| compound | space group | functional | remark | bulk modulus B [GPa] |
|---|---|---|---|---|
| Ga5PAs2Sb2 | #8 | MACE-MPA-0 (machine-learned potential) | - | 57 |
| HfZr2Ni4Ge2Si2 | Immm | GGA-PBEsol | - | 178 |
| Sc4CSe2S | #65 | HISS | - | 105 |
| In6Ga3BP4As6 | C2 | MACE-MPA-0 (machine-learned potential) | - | 62 |
| ZrVN2 (zirconium vanadium nitride) | #156 | GGA-PBEsol | - | 268 |
| LiFeTi2O6 (lithium iron titanium oxide) | #146 | MACE-MPA-0 (machine-learned potential) | not the ground state | 135 |
| Ti2HfSiC4 | #156 | GGA-PBEsol | - | 172 |
| CaRuRhAs2 (calcium ruthenium rhodium arsenide) | #119 | PET-OMAD-S (machine-learned potential) | doubtful: it relaxed to a cell whose proportions differ from the given one's by over 8% | 99 |
| intermetallic CoNi3Cu2 | #31 | PET-OMat-S (machine-learned potential) | - | 182 |
| intermetallic SrMg2Rh2 | #139 | HSE12s | - | 70 |
| Sn2Be2PAs3 | #5 | MACE-MPA-0 (machine-learned potential) | - | 67 |
| intermetallic YbPdPt4 | #65 | SevenNet-0 (machine-learned potential) | - | 153 |
| intermetallic PdZn5 | #38 | GGA-PBEsol | - | 113 |
| HgRbF2Br | #11 | PET-MAD-S 1.6 (machine-learned potential) | - | 13 |
| HfZrCu6 | R-3 | GGA-PBEsol | - | 153 |
| RbAuS2 (rubidium gold sulfide) | #127 | r²SCAN | - | 28 |
| Ta3V3Si2 (tantalum vanadium silicide) | #155 | r²SCAN | - | 202 |
| ZnCd4S3Se2 | #8 | PET-OMAD-S (machine-learned potential) | - | 58 |
| intermetallic Sc2Pd2Ag | #127 | GGA-PBEsol | - | 114 |
| Mn3CrPt12 | Im-3m | DFT-LDA | - | 274 |
| Al6As5P | #8 | GGA-PBEsol | - | 75 |
| ZnHg7Se4Te4 | P3m1 | Stillinger-Weber (force field) | - | 48 |
| AuTe2Cl | #1 | rVV10 | - | 35 |
| Al5GaSe6 (aluminum gallium selenide) | #8 | r2SCAN+D3(BJ) | - | 31 |
| Cr3MnO8 (chromium manganese oxide) | #8 | r²SCAN | - | 186 |
| RbAgC2 (rubidium silver carbide) | #123 | GGA-PBEsol | - | 31 |
| intermetallic Zr2CdAu | #11 | PET-OMat-S (machine-learned potential) | - | 97 |
| Sc3S4 | Cmmm | WC | - | 82 |
| intermetallic Ta3MoW2Al2 | #107 | r²SCAN | - | 212 |
| LaRhGa4Si2 (lanthanum rhodium gallium silicide) | #123 | HSE | - | 101 |
| intermetallic Fe2NiGa | #123 | r²SCAN | - | 162 |
| Ni4Sr2GeSi | #164 | PET-OMat-S (machine-learned potential) | - | 75 |